Simulation summary

According to WC, CdHgSe2 in R3m has an atomic volume of 29.2 Å³/atom.
At the HSE06 level, MnIn2S2Se2 in C2, #5 (parallel spins) shows a calculated electronic band gap of 1.92 eV.
According to SevenNet-l3i5+D3(BJ) (machine-learned potential), LaAgO2 in P6_3/mmc, #194 has an atomic volume of 19.4 Å³/atom.
According to PET-OMat-S (machine-learned potential), Fe4Ir in I4/m, #87 has a bulk modulus K of 142 GPa.
According to HSE06+BSE, GaBr2I in C2/m has an electron–hole binding energy of the lowest direct excitonic state of 1.191 eV, an optical gap (lowest bright exciton) of 3.023 eV and a BSE refractive index at 589 nm of 2.127.
According to r2SCAN, CuPbF6 in R-3 has a net spin moment of 0.12 μ_B/atom.
At the LAK level, BiScO3 in R3m shows a me* of 0.35 m₀.
At the r2SCAN level, Fe4Ir3Ni in I4/mmm (remark: not the ground state) shows a calculated electronic band gap of 0.00 eV.
At the PBEsol level, Sc2Hf2Pd9Pt3 in Fmm2, #42 shows an atomic volume of 15.4 Å³/atom.
According to PET-OMat-S (machine-learned potential), CsVAs2O7 in C2, #5 (+1.5% (010) biaxial strain) has an energy difference ΔE with respect to the unstrained lattice of 1.430 meV/atom and an average in-plane stress (tensile positive) of 0.749 GPa.
At the r2SCAN level, SnC in P6_3mc, #186 (uniaxial strain ε = +0.8% along [11-20]) shows an atomic volume of 16.2 Å³/atom.
At the r2SCAN level, Ta5WSi8 in Amm2, #38 shows a ρ of 10.46 g/cm^3, a mean nearest-neighbour (NN) spacing of 2.674 Å, an a-axis length of 4.654 Å, a b-axis length of 4.653 Å, a lattice constant c of 19.25 Å and an average W-site bond length (14 nearest neighbors) of 2.897 Å.